DFT results

Compound & Symmetry & Method & Magnetic moment [μB/atom] \\
\hline
TaAgAl & P4/nmm & DFT (r2SCAN) & 0.00 \\